Formula, Case, Method, Remark, Result
loss of H⁺ from the neutral complex [WO2(C2H3O2)(OH)(H2O)2] to give [WO2(C2H3O2)(OH)2(H2O)]⁻ in water, "ligand, in any protonation state: acetate", ωB97M-V/C-PCM//B3LYP-D4 with no outer waters and a literature proton hydration energy, the same calculation in ωB97M-V/SMD missed its lab check, pKa at 25 °C -1.8
aqueous deprotonation reaction [Sr(C5H7O2)(H2O)6]⁺ → [Sr(C5H7O2)(OH)(H2O)5] + H⁺, "ligand, in any protonation state: acetylacetonate", ωB97M-V/SMD//B3LYP-D4 with no outer waters and a literature proton hydration energy, this method missed its lab check; the method's mean absolute error on like measurements is 4.1 log units, pKa at 25 °C 16.7; standard Gibbs energy of reaction at 25 °C 95.6 kJ/mol
aqueous deprotonation reaction [VOF(H2O)4]⁺ → [VOF(OH)(H2O)3] + H⁺, -, LC-ωPBE-D3(BJ)/SMD//B3LYP-D4 with no outer waters and a literature proton hydration energy, the same calculation in ωB97M-V/SMD missed its lab check; the method's mean absolute error on like measurements is 4.1 log units, pKa at 25 °C 6.0
conversion of aqueous [Y(C4H5O6)(H2O)6]²⁺ to [Y(C4H4O6)(H2O)5]⁺ and H⁺ accompanied by loss of one H2O, "ligand, in any protonation state: L-tartrate", ωB97M-V/SMD//B3LYP-D4 with no outer waters and a literature proton hydration energy, this method missed its lab check; the method's mean absolute error on like measurements is 4.1 log units, pKa at 25 °C -2.0; standard Gibbs energy of reaction at 25 °C -11.6 kJ/mol
aqueous deprotonation reaction [Hg(HSO4)(H2O)5]⁺ → [Hg(SO4)(H2O)5] + H⁺, "ligand, in any protonation state: sulfate", LC-ωPBE-D3(BJ)/SMD//B3LYP-D4 with no outer waters and a literature proton hydration energy, the same calculation in ωB97M-V/SMD missed its lab check; the method's mean absolute error on like measurements is 4.1 log units, pKa at 25 °C -0.7
loss of H⁺ from the neutral complex [Sn(C6H4O2)(OH)2(H2O)2] to give [Sn(C6H4O2)(OH)3(H2O)]⁻ in water, "ligand, in any protonation state: catecholate", ωB97M-V/SMD//B3LYP-D4 with 12 explicit outer waters, this method missed its lab check; the method's mean absolute error on like measurements is 1.6 log units, pKa at 25 °C 4.2; standard Gibbs energy of reaction at 25 °C 23.9 kJ/mol
aqueous deprotonation reaction [Pt(HSO4)(H2O)3]⁺ → [Pt(SO4)(H2O)3] + H⁺, "ligand, in any protonation state: sulfate", PBE0-D3(BJ)/SMD//B3LYP-D4 with 12 explicit outer waters, the same calculation in ωB97M-V/SMD missed its lab check; the method's mean absolute error on like measurements is 2.2 log units, pKa at 25 °C -5.2
the aqueous equilibrium [Au(C3H3O4)(OH)(H2O)2]⁺ ⇌ [Au(C3H2O4)(OH)(H2O)] + H2O + H⁺, "ligand, in any protonation state: malonate", ωB97M-V/SMD//B3LYP-D4 with 12 explicit outer waters, this method missed its lab check; the method's mean absolute error on like measurements is 1.6 log units, pKa at 25 °C 1.2; standard Gibbs energy of reaction at 25 °C 6.6 kJ/mol
loss of H⁺ from the neutral complex [Zn(C2H6O7P2)(H2O)4] to give [Zn(C2H5O7P2)(H2O)4]⁻ in water, "ligand, in any protonation state: 1-hydroxyethane-1,1-diphosphonate", PBE0-D3(BJ)/SMD//B3LYP-D4 with no outer waters and a literature proton hydration energy, the same calculation in ωB97M-V/SMD missed its lab check; the method's mean absolute error on like measurements is 4.1 log units, pKa at 25 °C 7.4
loss of H⁺ from the neutral complex [La(C6H5O7)(H2O)6] to give [La(C6H5O7)(OH)(H2O)5]⁻ in water, "ligand, in any protonation state: citrate", PBE0-D3(BJ)/SMD//B3LYP-D4 with 12 explicit outer waters, the same calculation in ωB97M-V/SMD missed its lab check; the method's mean absolute error on like measurements is 2.2 log units, pKa at 25 °C 10.5
aqueous protolysis reaction [Co(C2H7NO)(H2O)4]³⁺ ⇄ [Co(C2H6NO)(H2O)4]²⁺ + H⁺, "ligand, in any protonation state: ethanolamine", r²SCAN-D4/SMD//B3LYP-D4 with no outer waters and a literature proton hydration energy, the same calculation in ωB97M-V/SMD missed its lab check; the method's mean absolute error on like measurements is 4.0 log units, pKa at 25 °C -6.0
reaction [Sb(C6H6O7)(OH)] + H2O ⇌ [Sb(C6H4O7)(H2O)2]⁻ + H⁺ in aqueous solution, "ligand, in any protonation state: citrate", ωB97M-V/C-PCM//B3LYP-D4 with no outer waters and a literature proton hydration energy, the same calculation in ωB97M-V/SMD missed its lab check, pKa at 25 °C 5.7
aqueous deprotonation reaction [Au(C2H3N3)(H2O)]⁺ → [Au(C2H3N3)(OH)] + H⁺, "ligand, in any protonation state: 1,2,4-triazole", DLPNO-CCSD(T)/CBS//B3LYP-D4 plus ωB97M-V/SMD solvation with no outer waters and a literature proton hydration energy, the same calculation in ωB97M-V/SMD missed its lab check; the method's mean absolute error on like measurements is 4.4 log units, pKa at 25 °C 4.0
the aqueous equilibrium [ScCl(H2O)5]²⁺ ⇌ [ScCl(OH)(H2O)4]⁺ + H⁺, -, ωB97M-V/C-PCM//B3LYP-D4 with no outer waters and a literature proton hydration energy, the same calculation in ωB97M-V/SMD missed its lab check, pKa at 25 °C -5.4
aqueous deprotonation reaction [La(C2O4)(H2O)6]⁺ → [La(C2O4)(OH)(H2O)5] + H⁺, "ligand, in any protonation state: oxalate", PBE0-D3(BJ)/SMD//B3LYP-D4 with 12 explicit outer waters, the same calculation in ωB97M-V/SMD missed its lab check; the method's mean absolute error on like measurements is 2.2 log units, pKa at 25 °C 7.8